{"compound": "orthorhombic ordered WTiSi1.5Ge0.5", "space_group": "Pmm2, #25", "system": "+2% (010) biaxial strain", "method": "revPBE", "atomic volume [Å^3/atom]": 15.6}
{"compound": "hexagonal WP", "space_group": "P-6m2, #187", "method": "PBE", "second-order elastic constant C13 [GPa]": 169.9, "second-order elastic constant C33 [GPa]": 524.9, "second-order elastic constant C44 [GPa]": 178.9, "ν (Hill average)": 0.250, "aggregate compressional wave velocity V_P [km s⁻¹]": 5.970, "transverse sound velocity v_t of the polycrystalline aggregate [km s⁻¹]": 3.446}
{"compound": "MnNiSb6", "space_group": "C2/m", "method": "PBEsol", "ρ_calc [g/cm^3]": 7.456, "average nearest-neighbor distance ⟨d_NN⟩ [Å]": 2.532, "lattice parameter along the a axis [Å]": 12.79, "b-axis length [Å]": 9.117, "c [Å]": 9.071, "β angle of the conventional unit cell [degrees]": 134.7}
{"compound": "PdCrO2", "space_group": "C2/m", "system": "+3% uniaxial strain along [010]", "method": "PET-OMat-S (machine-learned potential)", "remark": "doubtful: it relaxed to a cell whose proportions differ from the given one's by over 8%", "atomic volume [Å^3/atom]": 12.0}
{"compound": "Al4Sb3P", "space_group": "Amm2", "system": "Ima2 order", "method": "SevenNet-0 (machine-learned potential)", "energy relative to the ordered P-43m structure [meV/atom]": 3.464}
{"compound": "WMoSSe3", "space_group": "P3m1", "system": "+2% biaxial strain in the (0001) plane", "method": "CHGNet 0.3.0+D3(BJ) (machine-learned potential)", "atomic volume [Å^3/atom]": 19.6}
{"compound": "orthorhombic RuCu3Al8", "space_group": "C222, #21", "method": "PET-MAD-S 1.6 (machine-learned potential)", "arithmetic mean of the Voigt and Reuss shear moduli [GPa]": 24.42, "E_VRH [GPa]": 68.28}
{"compound": "orthorhombic Hf2WVO8", "space_group": "Cmmm, #65", "method": "LDA", "N(E) within ~0.4 eV of E_F [states/eV per atom]": 0.547, "spin polarization ratio near the Fermi energy [%]": 41.19, "maximum local spin moment [μ_B]": 1.861}
{"compound": "P-AuBr", "system": "uniaxial strain ∥ [100]: -1.5%", "method": "revPBE+D3(BJ)", "orientationally averaged effective hole mass (harmonic average) [m_e]": 0.740}
{"compound": "hexagonal TiWN2", "space_group": "P-6m2, #187", "method": "PBEsol", "N(E) within ~0.4 eV of E_F [states/eV per atom]": 0.541}
{"compound": "monoclinic NbMo3Se8", "space_group": "Pm, #6", "method": "PBE+D3(BJ)", "mean distance d_avg of the 3 nearest atoms from the Se site [Å]": 2.572}
{"compound": "GeBi2Sb2Te7", "space_group": "P-3m1", "method": "LDA", "remark": "doubtful: the gap is so narrow that the bands may be inverted", "orientationally averaged effective hole mass (harmonic average) [m_e]": 0.072}